First-principles data

Ni2P2Se3S3 (space group P1, No. 1), T = 600 K by r2SCAN+rVV10 => cutoff frequency for 50% of the phonon heat transport 41 cm^-1, cutoff frequency for 90% of the phonon heat transport 83 cm^-1
CaZn2F6 (space group P-31m, No. 162), T = 300 K by r²SCAN => cutoff frequency for 50% of the phonon heat transport 63 cm^-1, cutoff frequency for 90% of the phonon heat transport 192 cm^-1
Cu2AlBSe4 (space group I-4, No. 82), T = 300 K by r²SCAN => cutoff frequency for 50% of the phonon heat transport 37 cm^-1, cutoff frequency for 90% of the phonon heat transport 73 cm^-1
CoAl2Cr3S8 (space group R3m), at 300 K by r²SCAN => cutoff frequency for 50% of the phonon heat transport 60 cm^-1, cutoff frequency for 90% of the phonon heat transport 138 cm^-1
ScInO3 (space group P6_3/mmc, No. 194), T = 600 K by r²SCAN => cutoff frequency for 50% of the phonon heat transport 102 cm^-1, cutoff frequency for 90% of the phonon heat transport 311 cm^-1
CsLuS2 (space group R-3m, No. 166), T = 300 K by r2SCAN+rVV10 => cutoff frequency for 50% of the phonon heat transport 51 cm^-1, cutoff frequency for 90% of the phonon heat transport 107 cm^-1
ZnBeS2 (space group Pmn2_1, No. 31), T = 600 K by r²SCAN => cutoff frequency for 50% of the phonon heat transport 55 cm^-1, cutoff frequency for 90% of the phonon heat transport 170 cm^-1
K3Tb(PO4)2 (space group P2_1/m, No. 11), T = 600 K by r²SCAN => cutoff frequency for 50% of the phonon heat transport 53 cm^-1, cutoff frequency for 90% of the phonon heat transport 248 cm^-1
Co5PtS8 (space group F-43m, No. 216), T = 300 K by r²SCAN => cutoff frequency for 50% of the phonon heat transport 50 cm^-1, cutoff frequency for 90% of the phonon heat transport 186 cm^-1
In2SnTeO8 (space group Cmmm, No. 65), T = 600 K by r²SCAN => cutoff frequency for 50% of the phonon heat transport 81 cm^-1, cutoff frequency for 90% of the phonon heat transport 213 cm^-1
Cu2GaAlSe4 (space group I-4, No. 82), T = 300 K by r²SCAN => cutoff frequency for 50% of the phonon heat transport 29 cm^-1, cutoff frequency for 90% of the phonon heat transport 62 cm^-1
Sr3P2 (space group I-42d, No. 122), T = 600 K by r2SCAN+rVV10 => cutoff frequency for 50% of the phonon heat transport 34 cm^-1, cutoff frequency for 90% of the phonon heat transport 69 cm^-1
phase A (Mg7Si2O8(OH)6), T = 300 K by r²SCAN => cutoff frequency for 50% of the phonon heat transport 94 cm^-1, cutoff frequency for 90% of the phonon heat transport 152 cm^-1
Sr3Cr(BO3)3 (space group R-3, No. 148), T = 600 K by r2SCAN+U => cutoff frequency for 50% of the phonon heat transport 61 cm^-1, cutoff frequency for 90% of the phonon heat transport 169 cm^-1
KNa3WO5 (space group C2/m, No. 12), T = 300 K by r²SCAN => cutoff frequency for 50% of the phonon heat transport 49 cm^-1, cutoff frequency for 90% of the phonon heat transport 247 cm^-1
Nb5N6 (space group P6_3/mcm, No. 193), T = 300 K by r²SCAN => cutoff frequency for 50% of the phonon heat transport 128 cm^-1, cutoff frequency for 90% of the phonon heat transport 239 cm^-1